Simulation summary

With rev-vdW-DF2, we obtain for the reaction RuF* → Ru* + F* on Ru(0001) precovered with 7.9 SiF per nm² (1.02 nm² cell) (remark: this method missed its lab check on clean surfaces' barriers; the layer rearranges into a lower form than its reference; the layer has a lower arrangement that the search missed; the barrier may be too high, as the path starts above the reactants' lowest state; counts from the reactant's rearranged layer; the top may be too high, as its layer is in a higher form than the reactant's; the search may have missed a lower arrangement of the layer; a lower path, on which other bonds change too, may exist) an intrinsic activation energy of the surface step, from the adsorbed reactant of 1.85 eV.